r2SCAN meta-GGA run on HfIr₂LaZn in I4̄m2 finished: states at Fermi level with spin-orbit coupling = 0.51 per eV per atom, cohesive energy with spin-orbit coupling = 5.57 eV/atom
r2SCAN meta-GGA run on AuCu₈Zn₄ in Pmm2 finished: states at Fermi level with spin-orbit coupling = 0.28 per eV per atom
r2SCAN+rVV10 run on NiTeZn in R3m finished: states at Fermi level with spin-orbit coupling = 0.53 per eV per atom
r2SCAN+rVV10 run on Ba2CeUSe6 in P21/c finished: states at Fermi level with spin-orbit coupling = 0.68 per eV per atom
r2SCAN meta-GGA run on Fe₆PtRh in P4/mmm finished: states at Fermi level with spin-orbit coupling = 0.52 per eV per atom, cohesive energy with spin-orbit coupling = 4.91 eV/atom
r2SCAN meta-GGA run on CrHf₅Ru₄ in Pmma finished: states at Fermi level with spin-orbit coupling = 0.27 per eV per atom, cohesive energy with spin-orbit coupling = 6.47 eV/atom
r2SCAN meta-GGA run on CoNi₃Ra₄S₈ in Amm2 finished: states at Fermi level with spin-orbit coupling = 0.26 per eV per atom
r2SCAN meta-GGA run on La₂Pd₃Sb₄Ti in P4̄m2 finished: states at Fermi level with spin-orbit coupling = 0.38 per eV per atom